Ca3YPt4Cd2 [C2]; DFT-r2SCAN; Ca–neighbour distance averaged over the 15 closest atoms: 3.366 angstrom; Y–neighbour distance averaged over the 15 closest atoms: 3.352 angstrom